Computed values

| compound | case | functional | remark | Eb relative to 4 free H atoms (positive if bound), at fixed charge q = +2 [eV] | binding energy of 4 H atoms with respect to free atoms, positive for bound, Fermi level at the Si valence-band edge [eV] |
|---|---|---|---|---|---|
| a Si vacancy with added 4 H near the interface of HfO2 on Si(001) | 3.1 Å into the Si from interface 1, the upper (001) face of Si against HfO2 | HSE06 | one site in one model; includes a wider rearrangement of the stack; its rebonding leaves an atom further out short of a bond; its depth differs with its charge; not checked against measurements | 10.78 | 10.78 |